DFT results

crystal, space group, method, result
Al4Nb, R-3m, MACE-MPA-0 (machine-learned potential), shear modulus (Hill average) 26.30 GPa; Young's modulus (Hill average) 72.79 GPa; elastic constant C11 132.5 GPa; elastic constant C12 107.3 GPa; elastic constant C13 69.87 GPa; elastic constant C33 183.1 GPa
Cu3Pt2Ba, P6/mmm, DFT (r2SCAN), resistivity from phonons at 300 K (in the basal plane) 20.48 μΩ cm; resistivity from phonons at 300 K (along c) 10.11 μΩ cm; electron-phonon coupling constant λ 0.286; electrons' mean free path at 300 K 11.85 nm